Crystal	Space group	Method	Remark	Formation energy [eV/atom]
Ga2PAs	P-3m1	PBEsol+D3(BJ)	doubtful: it includes the strain energy of another functional's geometry	-0.05
AlHg2AgSe2S2	P1	r2SCAN meta-GGA	-	-0.51
SnInCo	F-43m	r2SCAN meta-GGA	-	0.06
Ti2Fe3Al	P4/mmm	r2SCAN meta-GGA	-	-0.22